Computed values

* amorphous InGaZnO4 of low density (4.75 g/cm³), O atom (bonded to 2 Ga and 1 Zn; 2.70 Å from the defect) at interstitial H (charge -1; as H on metal; nearest metals In at 1.7 Å, Zn at 2.8 Å, Ga at 3.6 Å and Ga at 3.8 Å): LAK on r2SCAN geometries (remark: such values missed their lab check; a learned potential made the glass; usually not the lowest form at this charge) ¹⁷O QCC (C_Q) 5.49 MHz